Computed values

Pd20Rh4Te15 (space group P1), non-spin-polarized; DFT (r2SCAN); D_calc: 8.86 g/cc; energy of cohesion: 3.84 eV/atom; total DOS at the Fermi energy: 0.437 per eV per atom
C3S (space group P4/ncc); G0W0@r²SCAN; calculated Eg (G0W0): 6.70 eV
Ta15C13 (space group C2/m), (10-2) facet; DFT (r2SCAN); specific surface energy: 1.9 J/m²
CsZr3Se6 (space group Cm); DFT (r2SCAN); average volume per atom: 34 Å³/atom